Calculated properties

Formula; Space group; System; Theory; Remark; Result
H_i near the Al2O3/4H-SiC(0001) interface; -; 5.2 Å into the 4H-SiC from interface 1, the Si face, (0001), of 4H-SiC against Al2O3, bonded to 1 C + 1 Si at charge +1, bonded to 4 Si at charge -1, Fermi level at the VBM of 4H-SiC, against H2 molecules; HSE; "one site in one model; not checked against measurements"; "formation energy (charge +1) 0.61 eV; formation energy (charge 0) 3.08 eV; formation energy (charge -1) 4.20 eV"
AlH3F adsorbed on IrAl(110) exposing both Al and Ir atoms; -; -; RPBE//rev-vdW-DF2; the same calculation in rev-vdW-DF2 missed its lab check; formation energy (against Al(s), HF(g) and H2(g)) -3.47 eV
CCHCHCHC* on TiSi2(131) (C54 phase, Si/Ti termination, cell with a < b < c); -; -; optB88-vdW//rev-vdW-DF2; the same calculation in rev-vdW-DF2 missed its lab check; formation energy (against CH4(g) and H2(g)) 4.90 eV
O_i in low-density a-InGaZnO4 (ρ = 5.24 g/cm³); -; at a site where it rests at charge 0 as a peroxide ion, with O bonded to Ga at 1.87 Å, Zn at 2.11 Å, and O bonded to Ga at 1.91 Å, In at 2.54 Å, Fermi level at the conduction band minimum, against ½O2; r²SCAN; "a learned potential made the glass; not checked against measurements, and a related check on crystals missed; a single hole may be bound too weakly; one site in one model; a lower form of another sort isn't counted; the holes would rather be in the valence band"; formation energy (charge -1) 0.49 eV
nickel monoaluminide (NiAl); Pm-3m, No. 221; neutral V_Al; r²SCAN; "not checked against measurements; the vacancy reconstructs"; formation energy (against bulk Al) 2.30 eV
F_O defect in a-In-Zn-O (In/Zn = 1/2); -; at an O site originally bonded to Zn at 1.86 Å, Zn at 1.90 Å, Zn at 1.90 Å, Fermi level at the conduction band minimum, against ½F2 and ½O2; r²SCAN; "a learned potential made the glass; not checked against measurements; one site in one model; in a larger cell the conduction band may take its electrons"; formation energy (charge -1) 1.23 eV
BOC(CH3)(CHC(CH3)(O)) adsorbed on Ru(10-15); -; -; RPBE//rev-vdW-DF2; the same calculation in rev-vdW-DF2 missed its lab check; formation energy (against BH3(g), H2O(g), CH4(g) and H2(g)) 3.61 eV
CH2C adsorbed on Co(0001); -; -; rev-vdW-DF2; this method missed its lab check; formation energy (against CH4(g) and H2(g)) 2.02 eV
Cl interstitial in amorphous In-Ga-Zn-O (In:Ga:Zn = 2:1:1); -; at a site where it rests at charge -1 as a chloride ion, with Cl bonded to Zn at 2.33 Å, Zn at 2.60 Å, Fermi level at the conduction band minimum, against ½Cl2; HISS; "a learned potential made the glass; not checked against measurements; one site in one model"; formation energy (charge -1) -1.68 eV
oxygen interstitial defect in a-In-Ga-O, In/Ga = 2/1; -; at a site where it rests at charge 0 as a peroxide ion, with O bonded to In at 2.18 Å, In at 2.23 Å, In at 2.26 Å, and O bonded to In at 2.17 Å, In at 2.43 Å, In at 2.56 Å, Fermi level at the conduction band minimum, against ½O2; DD-PBE0; "a learned potential made the glass; not checked against measurements, and a related check on crystals missed; one site in one model"; "formation energy (charge 0) 1.15 eV; formation energy (charge -2) -1.08 eV"
Al-site In near the a-Al2O3/a-InGaZnO4 interface; -; 0.2 Å into the amorphous InGaZnO4 from interface 1, at a site bonded to 5 O, Fermi level at the VBM of amorphous InGaZnO4, against tetragonal In and fcc Al; r²SCAN; "one site in one model; not checked against measurements"; "formation energy (charge +2) 4.04 eV; formation energy (charge +1) 4.48 eV; formation energy (charge 0) 4.61 eV"
Mo((CH3)3CN) adsorbed on Si-terminated Mo5Si3(110); -; -; RPBE//rev-vdW-DF2; the same calculation in rev-vdW-DF2 missed its lab check; formation energy (against Mo(s), CH4(g), NH3(g) and H2(g)) 4.42 eV
Ta(NH2)I adsorbed on N-terminated ε-TaN(10-11); -; -; rev-vdW-DF2; this method missed its lab check; formation energy (against Ta(s), HI(g), NH3(g) and H2(g)) -3.23 eV
fluorine incorporated in place of oxygen in an amorphous oxide of In, Ga and Zn in the atomic ratio 2:2:1; -; at an O site originally bonded to In at 2.12 Å, Zn at 2.13 Å, In at 2.19 Å, In at 2.25 Å, Fermi level at the conduction band minimum, against ½F2 and ½O2; r²SCAN; "a learned potential made the glass; not checked against measurements; one site in one model; in a larger cell the conduction band may take its electrons; includes a lasting rearrangement of the glass"; formation energy (charge -1) 0.49 eV
adsorbed Mo(PF2)2(PF3) on Mo(110); -; -; r²SCAN+rVV10//rev-vdW-DF2; "the same calculation in rev-vdW-DF2 missed its lab check; a ligand is bound by another atom than usual; some starts fell apart, so it may be short-lived"; formation energy (against Mo(s), HF(g), PH3(g) and H2(g)) -8.19 eV
SiI2N(CH3)2* on Si-terminated t-MoSi2(112); -; -; optB88-vdW//rev-vdW-DF2; the same calculation in rev-vdW-DF2 missed its lab check; formation energy (against CH4(g), NH3(g), SiH4(g), HI(g) and H2(g)) -1.98 eV
SiClF adsorbed on Si-terminated CoSi2(111); -; -; rev-vdW-DF2; this method missed its lab check; formation energy (against HF(g), SiH4(g), HCl(g) and H2(g)) -2.76 eV
Ti(HBr)(NH2)Br3 adsorbed on TiN(100) exposing both N and Ti atoms; -; -; RPBE//rev-vdW-DF2; "the same calculation in rev-vdW-DF2 missed its lab check; a bond is so stretched that an adsorbate may be little more than its pieces; some starts fell apart, so it may be short-lived"; formation energy (against Ti(s), HBr(g), NH3(g) and H2(g)) -5.95 eV
Ta(CH3)3Cl adsorbed on Al-terminated Al3Ta(110); -; -; rev-vdW-DF2; this method missed its lab check; formation energy (against Ta(s), CH4(g), HCl(g) and H2(g)) 0.12 eV
Ir* on Ir(111) in the presence of 16.5 preadsorbed Si* per nm²; -; 1.03 nm² cell; rev-vdW-DF2; "this method missed its lab check on clean surfaces; the surface itself rearranges; the layer has a lower arrangement that the search missed; the layer is metastable"; "formation energy (against Ir(s)) -0.76 eV; change in adsorption energy from the clean surface (positive if weaker) -2.59 eV"
Mo(NH2)Cl5 adsorbed on Mo/N-terminated β-Mo2N(001); -; -; rev-vdW-DF2; this method missed its lab check; formation energy (against Mo(s), HCl(g), NH3(g) and H2(g)) -6.10 eV
oxygen interstitial defect in a-Ga-Zn-O, Ga/Zn = 1/2; -; at a site where it rests at charge 0 as a peroxide ion, with O bonded to Zn at 1.97 Å, Zn at 2.04 Å, Zn at 2.20 Å, and O bonded to Zn at 2.01 Å, Ga at 2.20 Å, Zn at 2.50 Å, Fermi level at the conduction band minimum, against ½O2; DD-PBE0; "a learned potential made the glass; not checked against measurements, and a related check on crystals missed; one site in one model; includes a lasting rearrangement of the glass"; formation energy (charge -2) -2.42 eV
AlH3Br adsorbed on Al3Sc(111) exposing both Al and Sc atoms; -; -; rev-vdW-DF2; "this method missed its lab check; some starts fell apart, so it may be short-lived"; formation energy (against Al(s), HBr(g) and H2(g)) -1.90 eV
CH3C(CH3)OH adsorbed on Rh(111); -; -; rev-vdW-DF2; this method missed its lab check; formation energy (against CH4(g), H2O(g) and H2(g)) 1.72 eV